Calculated properties

formula  space group  case  observed  theory  result
Ba4N2FBr  R-3m  As incorporated on the N sublattice (AsN), 1-in-8 replacement  -  GW (G0W0@r2SCAN)  theoretical widest band gap in the vicinity of the Fermi level 1.687 eV; theoretical HOMO-LUMO gap 1.687 eV
diarsenic trioxide  C2  Ge incorporated on the As sublattice (GeAs), 1-in-12 replacement  undoped As2O3 (monoclinic, P21/c): band gap 4.0 eV  HSE06+D3(BJ)  theoretical widest band gap in the vicinity of the Fermi level 2.311 eV; theoretical HOMO-LUMO gap 1.921 eV; net spin magnetisation per cell 1 Bohr magnetons; largest single-site spin moment (m_max) 0.145 Bohr magnetons
Pb3TeO4I2  C2  neutral I on the Pb site (IPb) (site 2 of 3), 30-site supercell  -  HSE  theoretical widest band gap in the vicinity of the Fermi level 1.438 eV; theoretical HOMO-LUMO gap 0.597 eV; net spin magnetisation per cell 1 Bohr magnetons; largest single-site spin moment (m_max) 0.315 Bohr magnetons
ordered Cd0.6Hg0.4Te  Cm  P incorporated on the Te sublattice (PTe) (site 2 of 5), 1-in-15 replacement  -  r²SCAN  theoretical widest band gap in the vicinity of the Fermi level 0.519 eV; theoretical HOMO-LUMO gap 0.000 eV
Ga2AlAs3  Cc  neutral As vacancy (site 2 of 3), 48-atom cell  -  HSE  theoretical widest band gap in the vicinity of the Fermi level 0.711 eV; theoretical HOMO-LUMO gap 0.000 eV
Y2MnSnO6  R3  Pb incorporated on the Y sublattice (PbY) (site 2 of 2), 1-in-8 replacement  -  GGA-PBEsol  theoretical widest band gap in the vicinity of the Fermi level 1.002 eV; theoretical HOMO-LUMO gap 0.000 eV
B5N3P2  Imm2  -  -  HSE  theoretical widest band gap in the vicinity of the Fermi level 0.766 eV; theoretical HOMO-LUMO gap 0.766 eV
ordered Hg0.6Zn0.4Se  Cm  neutral vacant Zn site (VZn) (site 2 of 2), 30-site supercell  -  r2SCAN+SOC  theoretical widest band gap in the vicinity of the Fermi level 0.301 eV; theoretical HOMO-LUMO gap 0.000 eV
Na2CdTiO4  I-4  N incorporated on the O sublattice (NO), 1-in-16 replacement  -  HSE  theoretical widest band gap in the vicinity of the Fermi level 2.434 eV; theoretical HOMO-LUMO gap 2.434 eV; net spin magnetisation per cell 1 Bohr magnetons; largest single-site spin moment (m_max) 0.689 Bohr magnetons
TiSi6C7  Imm2  Ge incorporated on the C sublattice (GeC) (site 4 of 4), x_Ge = 7.14%  -  HSE  theoretical widest band gap in the vicinity of the Fermi level 0.574 eV; theoretical HOMO-LUMO gap 0.574 eV
Fr2KYBr6  Fm-3m  neutral K on the Fr site (KFr), 40-site supercell  -  HSE  theoretical widest band gap in the vicinity of the Fermi level 5.277 eV; theoretical HOMO-LUMO gap 5.277 eV
NaCaLuH6  P-6  neutral Na on the Lu site (NaLu), 54-site supercell  -  GGA-PBEsol  theoretical widest band gap in the vicinity of the Fermi level 2.966 eV; theoretical HOMO-LUMO gap 0.000 eV